With r²SCAN, we obtain for Mg₂Co₂Ir₂O₉ (space group P-3c1, trigonal) a maximum atom-resolved spin moment of 0.900 μB.
Calculations on Au₄PbSiP₂Bi₂ (space group Amm2, orthorhombic) with GGA-PBEsol yield a crystal density of 10.14 g/cm^3, an average nearest-neighbor distance ⟨d_NN⟩ of 2.426 Å, an a of 10.80 Å, a b-axis lattice constant of 3.701 Å, a lattice constant c of 12.32 Å and an average nearest-neighbor distance at the 6-coordinate Bi site of 2.839 Å.
With GGA-PBE, we obtain for AlPbO2 (space group P63/mmc) a theoretical electronic band gap of 0.0 eV.
Calculations on SiO2 (space group Ama2) (+2% biaxial strain in the (100) plane) with WC yield a hole eff. mass (directional harmonic avg.) of 4.135 m₀, an energy difference ΔE with respect to the unstrained lattice of 2.016 meV per atom and an avg. in-plane stress (+ = tension) of 1.190 GPa.
Calculations on TlGaPAs (space group Pmm2, orthorhombic) with PET-OMat-S (machine-learned potential) yield a Voigt–Reuss–Hill shear modulus of 28.22 GPa, a Hill-averaged Young's modulus of 71.83 GPa, a Poisson's ratio (Voigt–Reuss–Hill average) of 0.273, a polycrystalline longitudinal elastic wave velocity v_l of 3.861 km/s, a shear sound speed (polycrystalline) of 2.159 km/s and a Debye temperature from elastic constants of 241.4 K.
With GGA-PBEsol, we obtain for GeSi2N4 (space group P21/m) (-1% biaxial strain in the (001) plane) an a of 7.688 Å, a b-axis lattice constant of 2.946 Å, a lattice constant c of 7.833 Å, a crystal density of 3.965 g/cm^3, an average nearest-neighbor distance ⟨d_NN⟩ of 1.749 Å and a shortest Si–neighbor distance in the first coordination shell of 1.731 Å.
Calculations on LuYO₃ (space group P3m1, trigonal) with GGA-PBEsol (remark: doubtful) yield a maximum first-shell bond length around lutetium of 2.196 Å.
With HSE06@PBE, we obtain for CdZn₄SSe₄ (space group Imm2, orthorhombic) a theoretical electronic band gap of 2.0 eV.
With r²SCAN+rVV10, we obtain for Pb3BrI5 (space group P3m1) a compression modulus of 15 GPa.
Calculations on GaAlSb₂ (space group Cm, monoclinic) (+2.4% equibiaxial strain in (001)) with DFT-LDA yield a volume per atom of 29 A^3/atom.
Calculations on YAl₃N₄ (space group Pm, monoclinic) with GW (G0W0 from PBE) yield a theoretical electronic band gap of 3.4 eV.
Calculations on wurtzite SiGe (-2.4% equibiaxial strain in (0001)) with PET-OMat-S (machine-learned potential) yield an energy difference ΔE with respect to the unstrained lattice of 15.01 meV per atom and an avg. in-plane stress (+ = tension) of -4.762 GPa.